DFT results

Task: estimate the r²SCAN+D3(BJ) result for neutral argon at an interstitial site in BaH2O7Br2 (#15) (24-atom simulation cell, with respect to the elemental phases).
Answer: energy of formation 0.96 eV